compound & space group & case & method & result \\
\hline
cubic magnesium peroxide & - & P replacing O & the study of a defect (r2SCAN, against HSE06's band edges, with one trapped carrier's self-interaction removed) & energy of formation of the defect with the Fermi energy at the gap centre, in the growth limit that favours it 5.63 eV \\
In17ReSe27 & P1 & - & r2SCAN+rVV10 & crystal density 6.01 g cm⁻³; decomposition energy (negative if stable) 40 meV atom⁻¹; atomisation energy per atom 3.42 eV/atom; N(E$_F$) 0.00 per eV per atom \\
Sc$_3$Ge & P4$_2$/n & - & r²SCAN & average volume per atom 21.9 Å3/atom \\
dithallium tritelluride(010) surface & C2/c & - & r2SCAN+rVV10 & surface energy γ 0.34 J m-2 \\
ordered Hg$_{0.4}$Cd$_{0.4}$Zn$_{0.2}$Se & I$\bar{4}$m2 & - & r2SCAN+rVV10 & ΔE$_f$ -0.54 eV/atom \\
V5Ge2B & I4/mcm & - & r²SCAN & total magnetic moment per atom 0.00 μ_B/atom \\
Bi2MgO6 & P42/mnm & - & r2SCANh & ΔE$_f$ -1.35 eV/atom \\
Pd8Ge2As & R-3c & (10-14) surface & r²SCAN & surface energy γ 1.31 J m-2 \\
Sr$_9$Ca$_{17}$SnO$_{27}$(10$\bar{1}$4) surface & R3m & - & r²SCAN & surface energy γ 1.04 J m-2 \\
Ca$_3$MgIn$_2$ & Cmmm & - & r²SCAN & compression modulus 34 GPa \\
TlIn$_7$Te$_4$Se$_{16}$ & I$\bar{4}$ & - & r2SCAN+rVV10 & total magnetic moment per atom 0.00 μ_B/atom \\
Ca$_3$AlN$_3$ & P2$_1$/c & - & r²SCAN & ΔE$_f$ -1.21 eV/atom \\
Si3As4 & I-42m & - & r2SCAN+rVV10 & modulus of elasticity in shear 45 GPa; Young's modulus 109 GPa \\
PtAg$_5$ & P$\bar{6}$2m & - & r²SCAN & crystal density 12.04 g cm⁻³; decomposition energy (negative if stable) 21 meV atom⁻¹; atomisation energy per atom 3.34 eV/atom; N(E$_F$) 0.27 per eV per atom \\
MgSn$_2$O$_3$ & Pnma & - & r²SCAN & crystal density 5.47 g cm⁻³; decomposition energy (negative if stable) 98 meV atom⁻¹; atomisation energy per atom 4.60 eV/atom \\
chalcopyrite lithium aluminum telluride & - & - & HSE & theoretical minimum vertical gap between the valence and conduction bands 3.09 eV; theoretical SOC-corrected band gap 2.85 eV \\